DFT results

Crystal	Space group	Method	Remark	Result
Au₃CoNi₂O₆	C2/m	r2SCAN	not the ground state	average distance d_avg from Co to the 6 nearest atoms 1.912 Å; average distance d_avg from Ni to the 6 nearest atoms 1.977 Å
Nb4Co5Ir3	P2/m	PBEsol	-	average distance d_avg from Co to the 6 nearest atoms 2.409 Å; average distance d_avg from Ir to the 6 nearest atoms 2.474 Å